Simulation summary

amorphous Si3N4 with surface densities of 4.3 NH2 and 4.3 NH per nm², RuO4 adsorbed on a full inhibitor layer of butylamine (bound by BuNH2 → C4H11N*; 1.7 per nm²), less one molecule per cell,, 1.16 nm² cell by transition-state theory on optB88-vdW//r²SCAN+rVV10 (remark: not checked against measurements; a better pose may have been missed; one patch of a glass that a learned potential made; the adsorbed precursor is ionized, so this holds only at about one per cell; the slab has a lower form; with estimated vibrations) -> Arrhenius activation energy of molecular desorption (250 °C) 0.91 eV, log10 of the rate constant of molecular desorption in s⁻¹ (150 °C) 4.5, log10 of the rate constant of molecular desorption in s⁻¹ (250 °C) 6.6, log10 of the rate constant of molecular desorption in s⁻¹ (350 °C) 8.0
N/Mo(110) with 14.3 N atoms nm⁻² adsorbed on the originally clean surface, reaction 1/2 N2(g) → N(surface), 0.84 nm² cell by RPBE//r²SCAN+rVV10 (remark: r2SCAN+rVV10 missed its lab check; a rebuilt layer, which a real surface needn't reach) -> mean reaction energy (from zero up to this coverage) -0.88 eV, mean reaction energy (from 10.7 per nm² up to this coverage) -0.44 eV
solid Mo(C20H30Si)H2 (C20H30Si has SMILES Cc1c(C)c(C)[c-]([Si](C)(C)[c-]2c(C)c(C)c(C)c2C)c1C), molecular crystal, space group P-1, 4 formula units per primitive cell, hypothetical packing copied from the W analogue by r²SCAN+rVV10//rev-vdW-DF2 (remark: the same calculation in rev-vdW-DF2 missed its lab check on differences between like compounds) -> static sublimation energy (no vibrations) 135.4 kJ/mol, sublimation enthalpy at 298 K (estimated as the static energy minus 2RT) 130.4 kJ/mol
Hf–N bond cleavage in Hf(OH)3-NH2 (a cluster model of an oxidized hafnium nitride surface) by HF2⁻ in aqueous solution, 3 further explicit waters, etchant at 1 mol/L, a path on which the metal first binds the new group by ωB97M-V/SMD//B3LYP-D4 (remark: this method missed its lab check; includes the metal's uptake of water; the metal may hold too few waters) -> electronic energy of the product complex relative to the separated reactants -248.4 kJ/mol
a 3-layer stack of WS2 in AbA CaC AbA stacking, sites lettered from the bottom, anions in capitals, doped by two symmetric gates, carriers at 300 K, atoms held fixed by rev-vdW-DF2 with spin-orbit coupling (remark: not checked against measurements) -> share of the carriers on layer 1 from the bottom with 0.3×10¹³ holes per cm² 0.23, share of the carriers on layer 2 from the bottom with 0.3×10¹³ holes per cm² 0.55, share of the carriers on layer 3 from the bottom with 0.3×10¹³ holes per cm² 0.23, share of the carriers on layer 1 from the bottom with 0.3×10¹³ electrons per cm² 0.22, share of the carriers on layer 2 from the bottom with 0.3×10¹³ electrons per cm² 0.55, share of the carriers on layer 3 from the bottom with 0.3×10¹³ electrons per cm² 0.22
gas-phase dissociation YCl2(NHMe)⁺ → YCl2 + NHMe⁺ (rearranged) by ωB97M-V//ωB97X-D3(BJ) (remark: not checked against measurements) -> dissociation energy at 0 K 1.65 eV
reaction NH3* + Cl* → NH2* + HCl* on Ni/Si-terminated NiSi(010) (axes b < a < c) by r²SCAN+rVV10//rev-vdW-DF2 (remark: the same calculation in rev-vdW-DF2 missed its lab check; a lower minimum lies just before the saddle) -> activation barrier from the separately adsorbed reactants 1.54 eV
reaction Nb(CH3O)5(g) + 2 SiH2Cl2(g) → NbSi2(s) + 5 HCHO(g) + 5/2 H2(g) + 4 HCl(g) by r²SCAN+rVV10//rev-vdW-DF2 (remark: this method missed its lab check, putting depositions too far uphill) -> electronic reaction energy 11.39 eV, reaction free energy with each gas at 1 bar (200 °C) 5.05 eV, reaction free energy with each gas at 1 bar (300 °C) 3.95 eV, reaction free energy with each gas at 1 bar (400 °C) 2.85 eV
fluorinated monoclinic HfO2(-111), with 18.3 F per nm², surface Hf atom (bonded to 5 F and O, and to O of the adsorbate; 0.8 Å below the adsorbate-free surface's top heavy atom) beside intact adsorbed acetylacetone (enol), coverage 0.76 per nm² by PBEsol ΔSCF on r²SCAN+rVV10 geometries (remark: its lab check passed, but had no case like this; the surface is metastable, as it has a lower form; a bond of the surface opens; less sure for a transition metal in a compound) -> core-level Hf 4f7/2 binding-energy shift (relative to the substrate's own line) 1.76 eV
cubic indium oxide, pair made of N replacing O and Si replacing In, charge +3, spin 1/2, on the In site with 6 O at a mean 2.19 Å, about C1 symmetry, nucleus: Si with 4 O at 1.73 to 1.82 Å and 1 N at 1.79 Å, part of the defect, 1.79 Å from the atom with the most spin by DD-PBE0 on HSE06 geometries -> net spin on the atom (in its Voronoi cell) 0.000 electrons
gaseous Co(allyl)(CO)3, name: (allyl)tricarbonylcobalt by B2GP-PLYP-D3(BJ)//ωB97X-D3(BJ) (remark: not checked against measurements; the double hybrid and the other functionals disagree; spin-contaminated) -> vertical ionization energy 9.09 eV, adiabatic ionization energy 8.72 eV, adiabatic electron affinity (the anion is rearranged) -1.00 eV
B-doped zinc-blende AlN (8.33% of cations replaced), stress-free, one quasi-random Al44B4N48 cell by r²SCAN+rVV10 (remark: not checked against measurements) -> energy relative to the wurtzite phase 45.2 meV per formula unit
wurtzite AlN alloyed with Sc at 41.7% of the cation sites, (0001) film at +3% biaxial strain, one quasi-random Al28Sc20N48 cell, single domain by r²SCAN (remark: not checked against measurements; functionals disagree widely) -> piezoelectric constant e33 4.22 C/m²
gaseous NiCl2(NCMe), name: (acetonitrile)dichloronickel by ωB97M-V//ωB97X-D3(BJ) (remark: not checked against measurements; spin-contaminated) -> adiabatic ionization energy 9.46 eV
V_O with 2 added F near the a-SiO2/a-InGaZnO4 interface, 6.4 Å into the amorphous InGaZnO4 from interface 1 by HSE (remark: one site in one model) -> net spin moment (charge state 0) 0.00 μB
capacitor stack at 0 V (film: wurtzite ZnO (0001), both electrodes: Ru (0001)), 8 cation planes thick, hcp Ru strained to fit the film, abrupt single-domain model by PBEsol on r²SCAN+rVV10 geometries (remark: the same calculation in r2SCAN+rVV10 missed its lab check; carriers spilled into the film in r2SCAN+rVV10, so barriers and fields reflect a pinned band edge, not the interface; includes any change in the interface's bonding) -> change in the electron barrier on polarization switching (pointing away from the electrode minus toward it) -0.90 eV